Calculated properties

r2SCAN+rVV10 predicts that an O atom (in MoO2; bonded to Mo) of the adsorbed product of the step O-H* + O-MoO2Cl* → (O)2MoO2* + HCl (earlier: MoO2Cl2 binds at O-H and loses Cl as HCl) on hydroxylated monoclinic HfO2(001), with 7.6 bridging OH per nm² (coverage 0.95 per nm²) (remark: the product may have lower forms) has a bond length O-Mo of 1.68 Å and a height above the adsorbate-free surface's top heavy atom of 2.3 Å.